Computed values

r²SCAN+rVV10 predicts that the reaction Si-O + NH3 → Si-NH2 + H-O of one molecule with one Si-O bond in a-TiSi2O6 (reactant state with adjacent molecule, typical Si–O bond 1.6 Å, attacked Si with 4 O, leaving O bonded to 1 Si and 2 Ti, angles to the bond 100° and 151°) (remark: a learned potential made the glass; other bonds change too) has a Si–O distance for the scissile bond (attacked to departing atom) of 1.61 Å, a Si···N separation of the attacked centre and the guest molecule's N of 3.11 Å, an interatomic distance between the reacting molecule's N and the migrating H of 1.02 Å and a distance d(O–H) between the leaving and transferred atoms of 2.57 Å.
PBE0-D3(BJ) on r²SCAN+rVV10 geometries gives the reaction Si-O + H2S → Si-SH + H-O of one molecule with one Si-O bond in amorphous SiO2 network averaging 1/6 OH group per Si atom (model stoichiometry Si36O75H6) (for one 1.63 Å Si–O bond chosen for its low-energy transition state, attacked Si coordinated by 4 O, leaving O by 2 Si, Si–O–Si angle 136°) (remark: the glass is a bond-switching model) a calculated Eg(Γ) before the molecule arrives of 8.26 eV, a calculated Γ–Γ gap of the periodic cell at the reactant-complex geometry of 6.58 eV, a calculated transition-state band gap at Γ of 7.44 eV and a calculated cell bandgap at the Γ point after the reaction of 6.45 eV.
PBEsol ΔSCF on r²SCAN+rVV10 geometries gives a C atom (bonded to 3 H and Al; C-Al 2.03 Å) of intact adsorbed Al2Me6 on hydroxylated α-Al2O3(0001) slab carrying 15.3 bridging OH groups per square nanometer of surface (adsorption density 0.73 nm⁻²) (remark: not checked against measurements; partly dissociated, with a bond stretched by over 18%) a core-level C 1s binding-energy shift (relative to C bonded to 3 H and Al in gaseous Al2Me6) of -1.28 eV.
LAK on r²SCAN geometries gives a Zn atom (bonded to 4 O; 2.50 Å from the defect) at an O vacancy holding two H (charge +2; as one H on metal and a hydroxyl; the missing O was bonded to 1 Ga and 3 Zn; nearest metals Ga at 1.7 Å, Zn at 2.1 Å, Zn at 2.1 Å, Zn at 2.3 Å and Zn at 3.4 Å) in amorphous oxide of Ga and Zn in the atomic ratio 1:5 (remark: such values missed their lab check; a learned potential made the glass) a ⁶⁷Zn C_Q of 27.6 MHz.
rev-vdW-DF2 gives the elementary step C2H2_ad → 2 CH_ad on Al-terminated Ni2Al3(10-11) (remark: this method missed its lab check) a forward barrier Ea,fwd, referenced to the adsorbed reactant of 1.91 eV and an apparent activation energy relative to the gas-phase reactant of -0.99 eV.
ωB97X-D3(BJ) gives the transition state of the gas-phase protolysis Zr(N(CH3)2)4 + N2H4 → Zr(N(CH3)2)3(NH2NH) + HN(CH3)2 (singlet PES) a modulus of the imaginary frequency ω‡ of 1134 cm⁻¹ and a Hirshfeld charge of the first reactant fragment of -0.13 e.
r²SCAN molecular dynamics predicts that the recoil ejection of H from the surface of H-covered Si(111) (one H on each first-layer Si) after incorporating 0.9 HF units per nm² of surface (H atom 0.69 Å below the topmost atom, with 1 H-Si bond to the surface, 3.647 eV recoil along the outward surface normal, 1.15 nm² cell, 0 K, single trajectory) has an outward normal displacement of H at t = 2.15 fs of 0.53 Å, an outward normal displacement of H at t = 4.97 fs of 1.05 Å, an outward normal displacement of H at t = 9.24 fs of 1.56 Å, an outward normal displacement of H at t = 15.44 fs of 2.06 Å, an outward normal displacement of H at t = 23.7 fs of 2.55 Å and an outward normal displacement of H at t = 34.2 fs of 3.07 Å.
binary-encounter-Bethe (BEB) theory on Hartree-Fock orbitals with an ωB97M-V threshold gives gaseous Co(tBu-dad)2 (name: bis(1,4-di-tert-butyl-1,4-diazabutadiene)cobalt) (remark: not checked against measurements; its ionization threshold is unsure; spin-contaminated) a total electron-impact ionization cross section at the peak of 60.2 Å² and an electron energy at which the ionization cross section peaks of 78 eV.
r²SCAN+rVV10 predicts that the etch step (*O)2SiF2 + HCl(g) → (*O)SiClF2 + *OH (HCl breaking the Si-O back bond; once the site has reacted with 1 HF) on amorphous SiO2 with 1.4 free OH per nm² (at the Si that starts bonded to F at 1.58, F at 1.58, O at 1.59 and O at 1.61 Å, whose 1.59 Å bond breaks, 1.45 nm² cell) (remark: one patch of a glass that a learned potential made; one site of one small amorphous model; the surface is metastable, as it has a lower form) has a position of the slab's highest filled level prior to reaction, with the vacuum level set to zero of -8.19 eV, an E_LUMO − E_vac of the slab before reaction of -2.19 eV and a change Δp in the outward component of the cell's electric dipole moment from the starting surface to the final state with products adsorbed of -0.03 e Å.
PBEsol + non-self-consistent spin-orbit coupling on rescaled r²SCAN geometries gives a free-standing 2.92 nm thick (110) film of PtAl2 (Fm-3m) (14 atomic layers, 300 K, current along [1-10]) (remark: not checked against measurements) a width-normalized ballistic conductance of 24.1 G₀/nm, an area-normalized ballistic conductance of 0.639 ×10¹⁵ S/m², a ballistic conductance per area normalized to the bulk value of 0.746 and a conductivity ratio σ/σ_bulk assuming equal, constant relaxation times of 0.582.
r²SCAN predicts that a Ga atom (bonded to 5 O; to 4 O without the defect; 2.64 Å from the defect) at interstitial H (charge -1; as a hydroxyl; nearest metals Zn at 2.5 Å, Ga at 2.6 Å, Ga at 2.6 Å, Zn at 2.7 Å and Zn at 2.9 Å) in amorphous oxide of Ga and Zn in the atomic ratio 1:1 (remark: not checked against measurements; a learned potential made the glass; metals trap two of the electrons; without the cell's charged background, about 0.2 eV higher per unit of positive charge; with the core hole its sign may differ) has a ΔEB(Ga 1s, initial state) with respect to the pristine-film Ga average of 0.09 eV and an initial-state ΔBE(Ga 1s) vs. the same atom without the defect of -0.30 eV.
HSE gives Rh on Ti's site in rutile TiO2 (P42/mnm) (charge +1, spin 1, about Cs symmetry, nucleus: O with 1 Rh at 1.96 Å and 2 Ti at 1.96 to 2.00 Å, 1.96 Å from the atom with the most spin, mean of 4 alike) a smallest-magnitude principal value of the ¹⁷O hyperfine tensor of 2.72 MHz, a ¹⁷O HFC principal value Aii (second largest in magnitude) of 4.12 MHz, a largest-magnitude principal value of the ¹⁷O hyperfine tensor of -20.4 MHz and a core contribution to the ¹⁷O Fermi contact term of 5.62 MHz.
DD-PBE0 on HSE06 geometries predicts that Zr on Ga's site in zinc-blende GaP (F-43m) (charge -1, spin 1, about Td symmetry, nucleus: P with 4 Ga at 2.35 to 2.36 Å, 5.98 Å from the atom with the most spin, mean of 12 alike) (remark: a mean over unlike nuclei or directions) has a spin density integrated over the atom's Voronoi cell of 0.007 electrons.
PBEsol on HSE06 geometries predicts that Pd on Si's site in beta-Si3N4 (P63/m) (charge 0, spin 1, about C1 symmetry, nucleus: Si with 4 N at 1.68 to 1.74 Å, 3.07 Å from the atom with the most spin) (remark: the ground state is unsure; the isotropic part lacks core polarization) has an isotropic hyperfine interaction with the ²⁹Si nucleus of -0.05 MHz and an anisotropic HF interaction constant b for ²⁹Si (defined by A∥ = a + 2b) of -0.52 MHz.
r²SCAN+rVV10//rev-vdW-DF2 gives the reaction HCOOH* → HCO* + OH* on Ir(211) precovered with 1.6 hfac per nm² (1.82 nm² cell, hfac: hexafluoroacetylacetonate) (remark: the same calculation in rev-vdW-DF2 missed its lab check on clean surfaces' barriers; the barrier may be too high, as the path starts above the reactants' lowest state; the clean surface's cell may differ in width) a change in apparent activation energy relative to the clean surface, both measured from the gas phase of 0.12 eV.
r²SCAN gives an In atom (bonded to 4 O; to 5 O without the defect; 2.20 Å from the defect) at an O vacancy holding one H (charge +1; as H on metal; the missing O was bonded to 2 In and 1 Ga; nearest metals Ga at 1.7 Å, In at 2.2 Å, In at 2.3 Å, In at 3.6 Å and In at 3.7 Å) in amorphous oxide of In and Ga in the atomic ratio 1:1 (remark: not checked against measurements; a learned potential made the glass; without the cell's charged background, about 0.2 eV higher per unit of positive charge; with the core hole its sign may differ) a ΔEB(In 1s, initial state) with respect to the pristine-film In average of 0.67 eV and an initial-state ΔBE(In 1s) vs. the same atom without the defect of 0.38 eV.
PBEsol on r²SCAN geometries predicts that vacancy-mediated Os diffusion in titanium carbide (Fm-3m, no. 225) (substitutional on the Ti site, paired with a Ti vacancy, chemical potentials limited by the elemental phases or spontaneous vacancy formation, competing compounds neglected) (remark: the same calculation in r2SCAN missed its lab check; a lower path may be missing; diffusion in real samples may be far faster) has an activation energy of diffusion with equilibrium vacancies, Ti-rich of 10.46 eV and an activation energy of diffusion with equilibrium vacancies, C-rich of 9.80 eV.
ωB97M-V//ωB97X-D3(BJ) predicts that the gas-phase dissociation Mg(OH)(dmap)⁺ (rearranged) → Mg(OH) + dmap⁺ (rearranged) (dmap: 1-dimethylamino-2-propoxo) (remark: not checked against measurements) has a ΔE_diss(0 K) of 1.17 eV.
LDA gives In-doped rutile TiO2 with 1 In replacing Ti and 1 interstitial H per 16 formula units (stress-free P1 phase, most stable arrangement tested, ideal rutile frame with a ≤ b, single-domain state at fixed strain and 0 K) (remark: the same calculation in r2SCAN+rVV10 missed its lab check; the rutile cell can't hold a distortion that may lower it; the cell is polar, so this may be a frozen ferroelectric's response; undoped rutile TiO2 comes out much too soft) a dielectric constant along c between fields of ±1 MV/cm of 213, a P_ind (1 MV/cm, c axis, stiffer polarity) of 16.85 μC/cm2, a volumetric energy density stored at a c-axis bias of 1 MV/cm of the stiffer polarity of 7.68 J/cm³, a field-induced polarization at 1 MV/cm along c (softer field polarity) of 20.67 μC/cm2 and a stored energy density at 1 MV/cm along c (softer field polarity) of 9.58 J/cm³.
harmonic transition-state theory on optB88-vdW//rev-vdW-DF2 gives CH2C(CH)NH2* dissociating to CH2C(CH)NH* + H* on Al/Cu-terminated θ-CuAl2(101) (remark: the same calculation in rev-vdW-DF2 missed its lab check on barriers; the surface itself rearranges) a log₁₀ of the forward rate constant kf (s⁻¹) at 200 °C of 0.2, a log₁₀ of the forward rate constant kf (s⁻¹) at 300 °C of 2.3 and a log₁₀ of the forward rate constant kf (s⁻¹) at 400 °C of 3.8.
ωB97M-V/SMD//B3LYP-D4 predicts that the second transition state for breaking the Si-N bond between Si(NH2)(OH)2 and N(SiH3)2 by H3PO4 plus H3O⁺ in water, in a cluster model of silicon nitride (3 further explicit waters, etchant at 1 mol/L, its parts already together, associative path; at this point: 2 H transfers) has a Wiberg bond index of the Si–N bond to the leaving group of 0.56, an intrinsic atomic orbital partial charge on the central silicon atom of 1.81 e and a leaving N atom charge (IAO) of -1.27 e.
DD-PBE0 on HSE06 geometries predicts that interstitial Rh in 4H-SiC (P63mc) (4H polytype, charge +1, spin 1, about C3v symmetry, nucleus: Si with 4 C at 1.88 to 1.89 Å, 3.78 Å from the atom with the most spin, mean of 3 alike) (remark: the ground state is unsure; the isotropic part lacks core polarization) has an isotropic hyperfine interaction with the ²⁹Si nucleus of -12.6 MHz and an anisotropic HF interaction constant b for ²⁹Si (defined by A∥ = a + 2b) of -1.09 MHz.
DD-PBE0 gives O interstitial in an amorphous In-Ga mixed oxide (In:Ga = 2:1 by moles of metal) (site hosting a peroxide anion at net defect charge 0, cation–O distances 2.07 Å (Ga), 2.31 and 2.55 Å (both In) for one atom, 2.14 and 2.19 Å (both In) for the other) (remark: a learned potential made the glass; not checked against measurements, and a related check on crystals missed; one site in one model) a (0/-2) charge transition level below the CBM of 1.13 eV.
DD-r²SCAN gives Be on Ga's site next to Mg on Ga's site in wurtzite GaN (P63mc) (net spin 1 μB at charge +1 and 0 μB at charge 0) (remark: one charge is never the lowest (negative U); the spin is unsure) a (+1/0) charge transition level above the VBM of 0.68 eV and a (+1/0) charge transition level below the CBM of 3.01 eV.